First-principles data

We ran non-SCC DFTB+LJ (tight binding) on 3R-MoS2 (space group R3m) and found that its effective mass of electrons is 0.85 m_e. Experiment gives MoS2 (P63/mmc) an electron mass of 0.85 m_e (approximate, electron-doped surface layer, density of order 1e13 cm-2, ARPES).

When a sheet of SnPbO2 (space group P4/nmm) (1-layer-thick film) is calculated with HSE06@PBE (remark: doubtful), the E_vac − E_CBM is 1.59 eV.

We ran DFT-LDA on the (110) surface of ZrPtSi (space group F-43m) (4.3 Å film) and found that its vacuum work function is 3.36 eV.

When the (11-20) surface of CuPt-ordered Ga2PAs (space group R3m) (7.8 Å film) is calculated with DFT (PBEsol), the E_vac − E_CBM is 4.17 eV.